First-principles data

Al2GaInP4 on Si at +1.25% strain, cation first
functional: HSE06 with PBE spin-orbit shift and PBE potential alignment
remark: positive if it keeps its carrier in the second material
valence band discontinuity: 1.13 eV
CB offset: 0.150 eV

cation-first junction between InP and underlying InAs held at −2% strain
functional: HSE06 with PBE spin-orbit shift and PBE potential alignment
remark: positive if it keeps its carrier in the second material
valence band discontinuity: 0.396 eV
CB offset: 0.536 eV

cation-first junction between AlIn$_3$PAs$_3$ and underlying AlGaAsSb held at +0.7% strain
functional: our DFT code (PBE)
remark: positive if it keeps its carrier in the second material
valence band discontinuity: 0.433 eV
CB offset: -0.207 eV

Al3GaAs4 on GaAs at +0% strain, cation first
functional: VASP (LAK)
remark: positive if it keeps its carrier in the second material
valence band discontinuity: 0.441 eV
CB offset: 0.00474 eV

cation-first junction between InAs and underlying Ga$_2$In$_2$PAs$_3$ held at +0.25% strain
functional: our DFT code (r2SCAN)
remark: positive if it keeps its carrier in the second material
valence band discontinuity: -0.212 eV
CB offset: -0.248 eV

Al4AsSb3 on GaIn3As4 at +1.6% strain, anion first
functional: VASP (PBE)
remark: positive if it keeps its carrier in the second material
valence band discontinuity: -0.0538 eV
CB offset: 1.05 eV

cation-first junction between Ga$_2$AsSb and underlying GaInAs$_2$ held at +2.5% strain
functional: HSE06 with PBE spin-orbit shift and PBE potential alignment
remark: positive if it keeps its carrier in the second material
valence band discontinuity: -0.284 eV
CB offset: 0.217 eV

cation-first junction between InAs and underlying AlIn$_3$As$_4$ held at +2% strain
functional: VASP (PBE)
remark: positive if it keeps its carrier in the second material
valence band discontinuity: -0.110 eV
CB offset: -0.306 eV

cation-first junction between Al$_4$PAs$_3$ and underlying Ga$_2$In$_2$PAs$_3$ held at +0% strain
functional: our DFT code (PBE)
remark: positive if it keeps its carrier in the second material
valence band discontinuity: 0.383 eV
CB offset: 0.582 eV

cation-first junction between AlSb and underlying GaSb held at −2.25% strain
functional: our DFT code (r2SCAN)
remark: positive if it keeps its carrier in the second material
valence band discontinuity: 0.350 eV
CB offset: 0.297 eV

GaInAs2 on GaAs at +0% strain, cation first
functional: our DFT code (PBE)
remark: positive if it keeps its carrier in the second material
valence band discontinuity: -0.207 eV
CB offset: -0.296 eV

CdS on GaAs at +2.5% strain, anion first
functional: our DFT code (r2SCAN)
remark: positive if it keeps its carrier in the second material
valence band discontinuity: 0.854 eV
CB offset: 0.201 eV

AlGaIn2As4 on AlGa3As2Sb2 at +0% strain, cation first
functional: our DFT code (PBE)
remark: positive if it keeps its carrier in the second material
valence band discontinuity: 0.347 eV
CB offset: -0.157 eV

MgZnSe$_2$-on-Ga$_3$InAs$_4$ stack (Ga$_3$InAs$_4$ strain +0%, anion-first sequence)
functional: VASP (LAK)
remark: positive if it keeps its carrier in the second material
valence band discontinuity: 0.990 eV
CB offset: 0.872 eV

cation-first junction between ZnTe and underlying Ga$_3$InSb$_4$ held at +0.25% strain
functional: our DFT code (LDA)
remark: positive if it keeps its carrier in the second material
valence band discontinuity: 0.698 eV
CB offset: 0.561 eV

cation-first junction between MgZn$_3$Se$_4$ and underlying Ga$_3$InAs$_4$ held at +0.9% strain
functional: HSE06 with PBE spin-orbit shift and PBE potential alignment
remark: positive if it keeps its carrier in the second material
valence band discontinuity: 1.52 eV
CB offset: 0.166 eV

cation-first junction between AlIn$_3$As$_4$ and underlying GaAs held at −0.5% strain
functional: VASP (PBE)
remark: positive if it keeps its carrier in the second material
valence band discontinuity: -0.0213 eV
CB offset: -0.167 eV

Al3InAs4 on Ge7Sn at +1% strain, anion first
functional: HSE06 with PBE spin-orbit shift and PBE potential alignment
remark: positive if it keeps its carrier in the second material
valence band discontinuity: 0.828 eV
CB offset: 1.20 eV

cation-first junction between MgCdSe$_2$ and underlying In$_2$PAs held at +0.8% strain
functional: HSE06 with PBE spin-orbit shift and PBE potential alignment
remark: positive if it keeps its carrier in the second material
valence band discontinuity: 1.48 eV
CB offset: 0.140 eV

cation-first junction between Al$_2$AsSb and underlying GaIn$_3$As$_4$ held at −1% strain
functional: HSE06 with PBE spin-orbit shift and PBE potential alignment
remark: positive if it keeps its carrier in the second material
valence band discontinuity: 0.0210 eV
CB offset: 0.661 eV

cation-first junction between GaInAsSb and underlying GaInAs$_2$ held at −1% strain
functional: VASP (LAK)
remark: positive if it keeps its carrier in the second material
valence band discontinuity: -0.536 eV
CB offset: -0.0349 eV

Zn2Cd2STe3 on GaSb at +0% strain, cation first
functional: HSE06 with PBE spin-orbit shift and PBE potential alignment
remark: positive if it keeps its carrier in the second material
valence band discontinuity: 1.09 eV
CB offset: -0.240 eV

cation-first junction between CdSe and underlying InAs held at −0.65% strain
functional: VASP (PBE)
remark: positive if it keeps its carrier in the second material
valence band discontinuity: 0.920 eV
CB offset: -0.0405 eV

cation-first junction between InAs and underlying Al$_2$In$_2$AsSb$_3$ held at −1% strain
functional: VASP (PBE)
remark: positive if it keeps its carrier in the second material
valence band discontinuity: 0.249 eV
CB offset: -0.887 eV